crystal; symmetry; system; functional; remark; result
AlF₃ bulk; R-3c; etch reaction AlF3(s) + Hdmae(g) → AlF2(dmae)(g) + HF(g) (dmae = 2-dimethylaminoethoxide); RPBE//r²SCAN+rVV10; only r2SCAN+rVV10 has a lab check's verdict; ΔE_rxn per atom removed (overall reaction) 1.30 eV
clean Cu(111); -; "reaction Br* + H* → HBr (ligand's removal by adsorbed hydrogen; following HBr → Br* + H*), 0.88 nm² cell"; rev-vdW-DF2//r²SCAN+rVV10; not checked against measurements; E_rxn to fully separated products 1.55 eV
0.5 ML O(3-fold hollow)/Mo(110)-(2×1); -; "W atom (in Cl4W; bonded to 4 Cl, and to 2 O of the surface) of reacted WCl5 (split into Cl4W (on Mo and O) and Cl (on Mo)), coverage 0.89 per nm²"; r²SCAN ΔSCF on r²SCAN+rVV10 geometries; "its lab check passed, but had no case like this; its calibration, in a metal, may not carry over; other products may be lower; about the mean of a spin-split line; may include a change of magnetic state; less sure for a transition metal in a compound"; BE(W 4f7/2) relative to the Fermi edge with single-line experimental calibration 32.74 eV
alpha-Al₂O₃; -; carbon at the aluminum position next to a missing oxygen atom (C_Al–V_O), net spin 0 μB at charge +3 and 1 μB at charge +2, in a metastable form at charge +3; HISS; "one charge is never the lowest (negative U); from an extrapolated curve; such barriers missed their lab check, and real ones can be far lower"; classical electron trapping barrier from configuration-coordinate potential energy curves, defect charge +3 before capture 1.21 eV
Q³ α-cristobalite SiO₂(101) surface (4.9 SiOH nm⁻²); -; band of the rock of CH3 bonded to O (4 modes per cell) at the reacting site after the step O-Hf(OMe)3* + H2S → O-Hf(OMe)2(SH)* + MeOH (earlier: Hf(OMe)4 monomer binds at O-H and loses OMe as MeOH), 1.6 nm² cell; PBEsol; "such values missed their lab check in r2SCAN+rVV10; the product may have lower forms"; harmonic vibrational frequency (intensity-weighted average) 1133 cm⁻¹
initially clean, unterminated 4H-SiC(112̄0) after adsorbing 22.4 nm⁻² of O; -; removal of one surface atom as Si(g), 1.07 nm² cell; rev-vdW-DF2//r²SCAN+rVV10; "not checked against measurements; a lower structure may exist; a rebuilt layer, which a real surface needn't reach; an upper bound"; E_removal (easiest site found, any ligands from the surface) 10.33 eV
monoclinic HfO₂; P2₁/c, monoclinic; yttrium at the hafnium position next to interstitial hydrogen (Y_Hf–Hᵢ), in its lowest form at each charge; HSEsol; "the pair may not be bound; not checked against measurements"; "lowest eigenvalue of the elastic dipole tensor in charge state -2, with the Fermi level at the VBM (positive for lattice expansion) 8.5 eV; middle of the three eigenvalues of the elastic dipole P, charge state q = -2, Fermi level pinned at the VBM, P > 0 for expansion 14.0 eV; elastic dipole tensor, max. principal value (q = -2, EF at VBM, > 0 for expansion) 20.5 eV"
surface decomposition of CH₂NH₂* to CH₂NH* + H* on the Si termination of Mo₅Si₃(110); -; -; harmonic transition-state theory on RPBE//rev-vdW-DF2; -; "log10(kf/s⁻¹) at 200 °C 1.3; log10(kf/s⁻¹) at 300 °C 3.2; log10(kf/s⁻¹) at 400 °C 4.5; log10(k_rev/s⁻¹) at 300 °C, per site at unit coverages -1.6"
chlorine-passivated Si(100)-2×1 surface with a single Cl on every dimer atom; -; "O atom (in C13H17HfO; bonded to C and Hf) of reacted Hf(MeCp)2Me(OMe) (split into C13H17ClHfO (with Cl from the slab, with no bond to the surface) and CH3 (on Si)), coverage 0.42 per nm²"; r²SCAN ΔSCF on r²SCAN+rVV10 geometries; "not checked against measurements; other products may be lower"; "core-level O 1s binding-energy shift (relative to O bonded to C and Hf in gaseous Hf(MeCp)2Me(OMe)) -0.43 eV; initial-state part of the O 1s shift (relative to O bonded to C and Hf in gaseous Hf(MeCp)2Me(OMe)) 0.36 eV; final-state (screening) part of the O 1s shift (relative to O bonded to C and Hf in gaseous Hf(MeCp)2Me(OMe)) -0.79 eV"
carbon-doped InSb (F-43m) with a dopant concentration of 9.0×10²⁰ atoms/cm³ (6.25% of the antimony replaced); -; periodic array of neutral dopants, at the undoped r2SCAN+rVV10 lattice, no spin-orbit coupling; r2SCAN; "not checked against measurements; the doped cell's gap is inverted"; "EV − EF 0.265 eV; EC − EF 0.034 eV"
H at an O vacancy site in amorphous In Si oxide with In and Si in the atomic ratio 14:1; -; charge +1, with H bonded to In at 1.81 Å, In at 1.99 Å, and 2.68 Å from the nearest O; r2SCAN; "a learned potential made the glass; this method's wavenumbers just missed their lab check"; "maximum harmonic vibrational wavenumber of H 1579 cm⁻¹; H Bader charge -0.43 e"
O/Pd(111) with 5.1 O atoms nm⁻² adsorbed on the originally clean surface; -; reaction H2O(g) → O(surface) + H2(g), 0.79 nm² cell; rev-vdW-DF2//r²SCAN+rVV10; "r2SCAN+rVV10 missed its lab check; a rebuilt layer, which a real surface needn't reach; its electronic state is in doubt; r2SCAN+rVV10's magnetism here may be an artefact"; mean ΔE_rxn from zero up to this coverage 1.14 eV
clean Ge(001)-(2×1); -; "reaction Si4H10(g) → Si2H5* + Si2H5* (dissociative adsorption; the two halves go to facing atoms of two dimer rows) at whichever two nearby dimer atoms give the lowest path (bare Ge and bare Ge), 2.56 nm² cell"; RPBE//r²SCAN+rVV10; "r2SCAN+rVV10 missed its lab check on barriers; a lower path may exist"; "ΔE‡ (from the adsorbed state) 0.88 eV; energy of the transition state above the separated reactants 1.49 eV; barrier for the reverse reaction 1.90 eV; Ea,overall (largest energy increase from any state to a later one) 1.49 eV"
gaseous GeOI2; -; name: diiodooxogermanium; binary-encounter-Bethe (BEB) theory on G0W0 levels//ωB97X-D3(BJ); not checked against measurements; "k_ion (Maxwellian electrons, kBT = 2 eV) 5.1e-16 m³/s; k_ion (Maxwellian electrons, kBT = 3 eV) 4.2e-15 m³/s; k_ion (Maxwellian electrons, kBT = 5 eV) 2.6e-14 m³/s; k_ion (Maxwellian electrons, kBT = 10 eV) 1.2e-13 m³/s"
rutile SnO₂; -; nickel at the tin position (Ni_Sn), charge +1, spin 1/2, about C2v symmetry, nucleus: O with 1 Ni at 1.93 Å and 2 Sn at 2.30 Å, with the most spin; r²SCAN on HSE06 geometries; in a test radical the isotropic part was over 25% off the all-electron value; "isotropic hyperfine parameter a for ¹⁷O -81.1 MHz; electron–nuclear dipolar coupling constant T for ¹⁷O (A∥ = A_iso + 2T) -97.2 MHz"
single Sn adatom at a close-packed step of fcc Co(100); -; -; transition-state theory on r²SCAN+rVV10 with RPBE's prefactor; this method missed its lab check on barriers; "per-path rate constant for adatom hopping on the terrace at 25 °C 88000 s⁻¹; per-path rate constant for adatom hopping on the terrace at 100 °C 2.6e+06 s⁻¹; per-path rate constant for adatom hopping on the terrace at 250 °C 1.3e+08 s⁻¹; per-path rate constant for adatom hopping on the terrace at 400 °C 1.1e+09 s⁻¹"